PBEsol ΔSCF on r2SCAN+rVV10 geometries run on OH/H-terminated Si(100)-(2×1) (one of each per dimer, all OH on the same side of the dimer row), C atom (in a molecule with no bond to the surface; bonded to 3 H and Si; one of 3 alike) of intact adsorbed SiMe3(OMe), surface concentration Γ = 0.85 nm⁻² (remark: its lab check passed, but had no case like this; the surface is metastable, as it has a lower form) finished: C 1s binding energy (referenced to the vacuum level of the adsorbate-free surface, calibrated to one measured line) = 289.51 eV
HSE06 (partly with r2SCAN force constants) + T-matrix and Boltzmann transport run on monoclinic ZrO2, N(O) defect, 3-fold O site, q = -1, 1e20 cm⁻³ defects, no phonon-carrier scattering, relaxation time approximation at 300 K (remark: the same calculation in r2SCAN missed its lab check on dopants that give free carriers; the defect's scattering is probably a little low; the host's anharmonic force constants fit less well than usual) finished: phonon MFP at 50% thermal conductivity accumulation = 27 nm
harmonic transition-state theory on rev-vdW-DF2 run on the reaction RhF6* → RhF5* + F* on Rh(111) precovered with 11.9 Al per nm², 1.01 nm² cell (remark: this method missed its lab check on clean surfaces' barriers; it may split as it lands; the search may have missed a lower arrangement of the layer; may be too fast, as any rise to the separated fragments isn't counted; further bonds break past the saddle) finished: log10 of the forward rate constant in s⁻¹ at 200 °C = 12.0, log10 of the forward rate constant in s⁻¹ at 300 °C = 12.1, log10 of the forward rate constant in s⁻¹ at 400 °C = 12.1
LAK on r2SCAN geometries run on a-InZnO (In:Zn = 5:1), Zn atom (bonded to 5 O; 3.54 Å from the defect) at interstitial H (charge -1; as H on metal; nearest metals In at 1.9 Å, In at 1.9 Å, In at 3.2 Å, In at 3.2 Å and In at 3.5 Å) (remark: such values missed their lab check; a learned potential made the glass; usually not the lowest form at this charge; includes a lasting rearrangement of the glass) finished: ⁶⁷Zn NQCC (C_Q) = -25.2 MHz
LC-ωPBE-D3(BJ)/SMD//B3LYP-D4 run on the aqueous cleavage of the Sn-O bond of Sn(OH)3-OSn(OH)3 (a cluster model of SnO2) by water (helped by NH3), 3 further explicit waters, etchant at 1 mol/L, hydrolysis (remark: this method missed its lab check; includes the metal's uptake of water; the metal may hold too few waters; forms with a further bridge, which can be much lower, were left out) finished: ΔG(separated reactants → reactant complex) at 25 °C = -125.0 kJ mol⁻¹, Gibbs free energy of activation for Sn–O bond cleavage at 25 °C relative to the separated reactants = -77.1 kJ mol⁻¹, Gibbs free energy change from the separated reactants to the product complex at 25 °C = -82.0 kJ mol⁻¹
r2SCAN run on Cl occupying the oxygen site in amorphous 4:1:1 In-Ga-Zn oxide, host O site with Ga/Zn/In/In neighbours originally at 2.00/2.07/2.27/2.30 Å (remark: a learned potential made the glass; not checked against measurements; one site in one model) finished: energy change on filling the oxygen vacancy from ½Cl2 (charge +2 before and +1 after, Fermi level at the conduction band edge, negative if favourable) = -1.13 eV
harmonic transition-state theory on rev-vdW-DF2 run on reaction HCOOH* → HCO* + OH* on Ru(0001) precovered with 1.3 cod per nm², 1.59 nm² cell, cod: 1,5-cyclooctadiene (remark: this method missed its lab check on clean surfaces' barriers; any barrier to entering the layer is left out) finished: log10 γ (reaction probability per gas-phase collision with the surface, no blocking by the layer, 300 °C) = -0.1
DD-RSH-CAM run on ordered Mg0.5Zn0.5O (Pmc21, #26), Zr(Mg) defect, atomically ordered alloy (remark: this charge state isn't settled) finished: shortest Zr–O separation, defect charge +2 = 1.97 Å, Zr off-site displacement, q = +2 = 0.08 Å
r2SCAN on r2SCAN+rVV10 geometries run on clean α-Al2O3(0001), surface Al atom (bonded to 3 O, and to Cl of the adsorbate; 0.3 Å above the adsorbate-free surface's top heavy atom; one of 3 alike) beside intact adsorbed InCl3, surface concentration Γ = 0.73 nm⁻² finished: Bader atomic charge q(Al) in the electronic ground state = 2.46 e, final-state Bader charge of Al, including the core-hole charge = 2.88 e
ωB97X-D3(BJ) run on protonolysis reaction TaBr4Cl(g) + HCl(g) → TaBr3Cl2(g) + HBr(g) finished: molar reaction entropy Δ_rS at T = 298 K and p = 1 bar = -3.0 J/(mol K), reaction zero-point energy change ΔE_ZPE = -0.6 kJ mol⁻¹
r2SCAN with HSE06 band edges run on hexagonal La2O3 (P-3m1), Cu on La's site, in the growth that favours it most, with chemical potentials relative to the elements of -0.62 eV for Cu and -7.53 eV for La (remark: a lower state may be missing; an unsure finite-size correction; not checked against measurements) finished: formation energy in the -4 charge state with the Fermi level at the valence band maximum = 16.09 eV
ωB97M-V with measured sublimation enthalpies run on the reaction Cu(hfac)2(g) + 16 O3(g) + 5 H2(g) → Cu(s) + 10 CO2(g) + 16 O2(g) + 12 HF(g), hfac: hexafluoroacetylacetonate (remark: this method missed its lab check) finished: ΔH_rxn(298 K) = -70.87 eV
r2SCAN with semicore states run on a-InGaZnO (In:Ga:Zn = 1:3:6), Zn atom (bonded to 4 O at 1.89 to 2.06 Å), non-defective cell, melt-quench realization 6 (remark: such values missed their lab check; a learned potential made the glass) finished: ⁶⁷Zn NQCC (C_Q) = 32.1 MHz
HSE06 ΔSCF on r2SCAN+rVV10 geometries run on hydroxylated wurtzite ZnO(0001), with 5.6 bridging OH per nm², B atom (in B2H6; bonded to 4 H) of reacted B2H6 (rearranged), coverage 0.92 per nm² (remark: its lab check passed, but had no case like this; the slab has an unscreened polarization field; the slab's own field lowers the top's lines by roughly 0.2 eV against the substrate's; other products may be lower) finished: B 1s binding energy (referenced to the vacuum level of the adsorbate-free surface, calibrated to one measured line) = 191.85 eV
rev-vdW-DF2//r2SCAN+rVV10 run on dicobalt hexacarbonyl tert-butylacetylene adsorbed on bare β-Ga2O3(010), adsorbed without dissociation, 0.73/nm² (remark: not checked against measurements; the surface is metastable, as it has a lower form) finished: adsorbate binding energy E_b (more negative = stronger binding) = -1.62 eV
r2SCAN run on amorphous Ga-Zn oxide (Ga:Zn = 2:1), Ga atom (bonded to 4 O; 3.73 Å from the defect) at an O vacancy holding one H (charge -1; as H on metal; the missing O was bonded to 3 Ga; nearest metals Ga at 1.2 Å, Ga at 1.8 Å, Ga at 2.8 Å, Ga at 2.9 Å and Zn at 3.5 Å) (remark: not checked against measurements; a learned potential made the glass; metals trap two of the electrons; without the cell's charged background, about 0.2 eV higher per unit of positive charge; with the core hole its sign may differ) finished: initial-state ΔBE(Ga 1s) vs. the Ga mean in the defect-free film = 0.03 eV, ΔE_B(Ga 1s, initial state) with respect to the same site in the defect-free cell = 0.12 eV
PBEsol on HSE06 geometries run on zinc-blende GaP (F-43m, #216), S(P)-V(Ga) complex, charge 0, spin 1, about C3v symmetry, nucleus: P with 4 Ga at 2.36 to 2.38 Å, 3.93 Å from the atom with the most spin, mean of 6 alike finished: spin density integrated over the atom's Voronoi cell = 0.043 electrons
r2SCAN+rVV10 run on free-standing (001) slab of monoclinic (P21/c) ZrO2 with 6 cation layers, 2×1, bare, 1 Ge for Zr per cell (54 Å²), dopants in the cation layer just beneath the outermost one (remark: this method missed its lab check; the doped film is only metastable with the dopants in the middle) finished: E(Ge at site) − E(Ge at mid-film), negative if favorable = -0.259 eV per Ge
r2SCAN run on H_i near the HfO2/GaAs(110) interface, 0.0 Å into the GaAs from interface 2, the lower (110) face of GaAs against HfO2, bonded to 1 H at charge +1, bonded to 1 Hf at charge -1 (remark: one site in one model; the defect moves or rebonds away from this site; the same calculation in HSE06 missed its lab check) finished: U_eff (q = 0) = -0.65 eV
HSE06 run on HfO2 (P42/nmc, #137), Cd(Hf) defect (remark: the host's gap may be too narrow) finished: (2-/0) thermodynamic transition level above the valence band edge = 1.57 eV, (2-/0) thermodynamic transition level below the conduction band edge = 4.77 eV
HSE06 on r2SCAN+rVV10 geometries run on monolayer CuGaP2Se6 in the CuInP2S6 structure, undistorted form, cell fixed to the polar phase (remark: not checked against measurements) finished: total energy referenced to the polar configuration = 93.94 meV per 10-atom cell
rev-vdW-DF2//r2SCAN+rVV10 run on MgF2(110), ligand transfer F* + AlCl3 → Cl* + AlFCl2, which hands Cl to a top Mg atom (originally bonded to 5 F), 1.58 nm² cell (remark: not checked against measurements; the ligand ends on another atom) finished: reaction energy from the separated reactants to the separated products = 0.17 eV
HSE06 run on O_i near the Al2O3/Al0.25Ga0.75N(0001) interface, 0.5 Å into the Al0.25Ga0.75N from interface 1, the Ga face, (0001), of Al0.25Ga0.75N against Al2O3, bonded to 1 Al + 3 Ga at charge +2, bonded to 1 Al + 2 Ga at charge -2 (remark: one site in one model; includes a wider rearrangement of the stack; the defect moves or rebonds away from this site; this method missed its lab check) finished: defect level (+1/0) above E_V of a-Al2O3 = 1.53 eV, trap depth below the conduction band of amorphous Al2O3, +1/0 transition = 3.91 eV
DD-r2SCAN run on C (Fd-3m), Si on C's site next to a vacancy of C, net spin 2 μB at charge 0 and 1 μB at charge -1 (remark: such values missed their lab check) finished: Franck–Condon relaxation energy in charge state 0 after a vertical transition from charge state -1 = 0.11 eV, mean number of phonons emitted (Huang–Rhys factor) on relaxing in charge state 0 from the charge -1 geometry = 2.5, 1D effective phonon energy ħΩ, charge 0, 0/-1 CCD = 43 meV, Franck–Condon relaxation energy in charge state -1 after a vertical transition from charge state 0 = 0.22 eV, mean number of phonons emitted (Huang–Rhys factor) on relaxing in charge state -1 from the charge 0 geometry = 3.9, 1D effective phonon energy ħΩ, charge -1, 0/-1 CCD = 56 meV
rev-vdW-DF2//r2SCAN+rVV10 run on clean AlAs (110) facet, reaction Ga(C2H5)3(g) → Ga(C2H5)2* + C2H5* (dissociative adsorption; Ga(C2H5)2 goes to the As atom and C2H5 to the Al atom) at two bonded surface atoms (bare Al and bare As), cell cross-section 1.36 nm² parallel to the surface (remark: not checked against measurements) finished: energy of adsorption before reaction, with negative values for bound states = -1.33 eV, reaction energy ΔE, separated reactants → product = -1.70 eV
PBE0-D3(BJ)/SMD//B3LYP-D4 run on breaking of the SiH(OH)-SiH2 Si-Si bond of the cyclic cluster SiH(OH)(SiH2)5 by OH⁻ in water (amorphous silicon modelled as a ring cluster), extra explicit waters: 3, etchant: 1 M, mechanism: associative (remark: this method missed its lab check) finished: ΔG(separated reactants → reactant complex) at 25 °C = -18.1 kJ mol⁻¹, Gibbs free energy of the first transition state (Si-O bond formation) relative to the separated reactants at 25 °C = 43.2 kJ mol⁻¹, G(first intermediate, adduct) − G(separated reactants) at 25 °C = 12.5 kJ mol⁻¹, free energy of the Si–Si cleavage transition state TS2 at 25 °C relative to the reactants at infinite separation = 17.1 kJ mol⁻¹, G(INT2) − G(separated reactants) at 25 °C (bond broken, new group on the center) = -8.6 kJ mol⁻¹, ΔG(TS3, H transfer) vs. separated reactants at 25 °C = -4.4 kJ mol⁻¹
ωB97X-D3(BJ) run on transition state for the gas-phase abstraction reaction HfF4 + GeH3 → HfF3 + GeH3F, doublet pathway finished: Hf-F distance (breaking bond) = 2.25 Å, Hf-F Mayer bond order (breaking bond) = 0.27, bond-forming Ge···F distance = 1.83 Å, Mayer bond order of the incipient Ge···F bond = 0.65
HSE06-D3(BJ)//r2SCAN+rVV10 run on hydroxylated α-cristobalite SiO2(101) surface with a single-silanol density of 4.9 OH/nm², etch step (*O)SiF3 + HF(g) + NH3(g) → *OH + NH3(g) + SiF4(g) (HF breaking the last Si-O back bond, with NH3 as the proton's relay; once the site has reacted with 2 HF), simulation cell with a 1.63 nm² cross-section parallel to the surface (remark: r2SCAN+rVV10 missed its lab check on barriers; a higher saddle may lie on the way; a lower path may exist) finished: activation energy from the adsorbed state = 0.97 eV, transition-state energy relative to the separated reactants = -0.77 eV, activation energy of the reverse reaction, measured from an intermediate = 0.52 eV, highest overall barrier between any state and a later state, with the desorption step counted = 1.67 eV
TASK on r2SCAN geometries run on BP (F-43m) at 6.25% Te occupancy of the P site (2.7×10²¹ Te atoms per cm³), without spin-orbit coupling, periodic arrangement of neutral dopant atoms, undoped bulk r2SCAN cell dimensions (remark: not checked against measurements) finished: number of conduction electrons per impurity atom = 1
r2SCAN run on Zn solute at the fcc Ir Σ5 (001) twist grain boundary, Γ = 1/0.74 atoms/nm² (remark: only its sign was checked against measurements) finished: Δ(2γ_int) per solute atom in the Rice-Wang model, solute in the as-cleaved position (negative = embrittling) = -0.49 eV, ΔW_sep (solute at its as-cleaved surface site) = -0.11 J/m²
optB88-vdW//rev-vdW-DF2 run on the reaction SiH3N(CH3)2* → SiH2N(CH3)2* + H* on Si-terminated CoSi2(111) precovered with 3.4 acac per nm², 1.49 nm² cell, acac: acetylacetonate (remark: the same calculation in rev-vdW-DF2 missed its lab check on clean surfaces' barriers; the layer has a lower arrangement that the search missed; the surface itself rearranges; counts from the reactant's rearranged layer; the top may be too high, as its layer is in a higher form than the reactant's; the clean surface was searched harder than the layer; it binds differently on the clean surface; the clean surface's cell may differ in width; the clean surface's value is doubtful) finished: change in transition-state energy from the clean surface, with both energies relative to the gas = 1.16 eV
HSE06 on r2SCAN geometries run on a-InGaO (In:Ga = 3:1), O atom (bonded to 2 In and 1 Ga; 2.88 Å from the defect) at interstitial H (charge +1; as a hydroxyl; nearest metals In at 2.5 Å, In at 2.7 Å, In at 2.9 Å, In at 3.0 Å and In at 3.1 Å) (remark: such values missed their lab check; a learned potential made the glass) finished: C_Q (e²qQ/h) of ¹⁷O = 6.05 MHz